Ag substituting for one Ru atom at a depth of 0.7 Å in Ru(10-10) by rev-vdW-DF2 -> vertical offset of Ag above the highest atoms of the clean substrate -0.37 angstrom, distance of Ag from the ideal lattice position 0.32 angstrom, Ag–Ru NN distance 2.68 angstrom, Ag Bader charge -0.16 e, greatest distance moved by a host atom 0.12 angstrom
substitutional Ag at the Mo site 3.1 Å below the Si-terminated (112) surface of tetragonal MoSi2 by rev-vdW-DF2 -> vertical offset of Ag above the highest atoms of the clean substrate -3.15 angstrom, distance of Ag from the ideal lattice position 0.08 angstrom, Ag–Si NN distance 2.60 angstrom, Ag–Mo NN distance 3.15 angstrom, Ag Bader charge -0.36 e, greatest distance moved by a host atom 0.31 angstrom
single Ag-for-Ni substitution 0.5 Å under the mixed Ni–Si termination of NiSi(111), axes b < a < c by rev-vdW-DF2 -> vertical offset of Ag above the highest atoms of the clean substrate -0.13 angstrom, distance of Ag from the ideal lattice position 0.43 angstrom, Ag–Si NN distance 2.55 angstrom, Ag–Ni NN distance 2.67 angstrom, Ag Bader charge -0.17 e, greatest distance moved by a host atom 0.79 angstrom
Ag substituting for one Rh atom at a depth of 1.8 Å in Rh(100) by rev-vdW-DF2 -> vertical offset of Ag above the highest atoms of the clean substrate -1.84 angstrom, distance of Ag from the ideal lattice position 0.01 angstrom, Ag–Rh NN distance 2.70 angstrom, Ag Bader charge 0.06 e, greatest distance moved by a host atom 0.05 angstrom